Simulation summary

formula; method; bond dissociation enthalpy at 298 K [kJ/mol]
gas-phase reaction BCl3(NH3) → BCl3 + NH3; CCSD(T)//PBE0-D3(BJ); 99.2